{"compound": "CdGaPS", "space_group": "R3m, #160", "method": "r²SCAN", "κL along the highest-κ direction at 300 K (r2SCAN, BTE) [W/mK]": 20.64}
{"compound": "Y3ScO6", "space_group": "R3, #146", "system": "temperature: 300", "method": "r²SCAN+rVV10", "κL along the highest-κ direction at 300 K (r2SCAN, BTE) [W/mK]": 9.97, "average lattice thermal conductivity κL at 300 K without isotope scattering (Boltzmann transport equation, r2SCAN) [W/mK]": 9.57, "Γ_4ph/Γ_total of heat-carrying phonons at 300 K (r2SCAN, BTE) [%]": 3.0, "Λ50 at 300 K (phonon BTE, r2SCAN) [nm]": 83.6, "lattice contribution to the thermal conductivity along a at 300 K (Boltzmann transport, r2SCAN functional) [W/mK]": 9.97, "b-axis lattice thermal conductivity at 300 K from the Boltzmann transport equation with r2SCAN [W/mK]": 9.97}